{"formula": "Se substitutional at the S site of freestanding single-layer 2H-MoS2", "xc": "dielectric-dependent range-separated hybrid r2SCAN", "most stable charge with Fermi level in mid gap [e]": 0.00, "only stable charge [e]": 0.00}
{"formula": "W on Se's site beside a vacancy of Se in the same plane in free-standing monolayer 2H-WSe2", "xc": "r2SCAN+rVV10", "most stable charge with Fermi level in mid gap [e]": 0.00}
{"formula": "adatom of H on free-standing monolayer WS2 (2H) under 2% biaxial tension", "xc": "dielectric-dependent range-separated hybrid r2SCAN", "most stable charge with Fermi level in mid gap [e]": 1, "highest stable charge [e]": 1, "lowest stable charge [e]": -1}